formula, space group, case, theory, result
Ba₂CaCu₃F₁₄, C2/c, -, r2SCAN meta-GGA, isochoric specific heat capacity (298 K) 0.557 J/(g K)
AsPO4, Pnma, at 300 K, r2SCAN+rVV10, median mean free path of heat-carrying phonons 16 nm; median velocity of the phonons responsible for heat conduction 2.7 km/s; median heat-carrier lifetime 4.8 ps
Ca4BiSbO, I4mm, holes, HSE06 + SOC, S at carrier concentration 1e+18 cm⁻³ and T = 600 K 484 μV K⁻¹; S at carrier concentration 1e+19 cm⁻³ and T = 600 K 293 μV K⁻¹; S at carrier concentration 1e+20 cm⁻³ and T = 600 K 135 μV K⁻¹
CrIrF6, R-3, at 600 K, r2SCAN+U, lattice thermal conductivity κ_L 7.9 W/m·K; isotopically pure lattice thermal conductivity 7.9 W/m·K; lattice thermal conductivity at a grain size of 100 nm 6.0 W/m·K; phononic thermal diffusivity 2.4 mm²/s; volumetric specific heat at constant volume 3.29 MJ/(m³ K); heat-capacity-weighted phonon–phonon linewidth in per cent of frequency 4.0
LiScPdGe, F-43m, at 300 K, r2SCAN meta-GGA, median mean free path of heat-carrying phonons 35 nm; median velocity of the phonons responsible for heat conduction 2.6 km/s; median heat-carrier lifetime 10 ps
Mg₁₄NiMnO₁₆, P4/mmm, at 600 K, r2SCAN+U, percentage ratio of third-order to harmonic forces under classical thermal sampling 18; percent 4-phonon contribution to τ⁻¹ of heat-carrying phonons 9
ZnIn2CrO6, P1, at 600 K, r2SCAN+U, percentage ratio of third-order to harmonic forces under classical thermal sampling 23; percent 4-phonon contribution to τ⁻¹ of heat-carrying phonons 15; wave-like tunneling share of κ_L in percent 22
D022 TaNi₃, -, -, r2SCAN meta-GGA, Drude plasma frequency in the a direction 4.5 eV; plasma energy along the c axis 4.1 eV